DFT results

compound, symmetry, system, functional, shortest carbon-phosphorus distance [Å], shortest carbon-molybdenum distance [Å], C offset from the closest perfect-lattice P position (a vacancy) [Å], carbon hopping distance [Å]
molybdenum monophosphide, "P-6m2, hexagonal", "migration of the C interstitial, highest-energy transition state of 3D migration, C with 1 P and 1 Mo neighbors, host P off-site", r2SCAN, 1.63, 1.89, 0.81, 1.32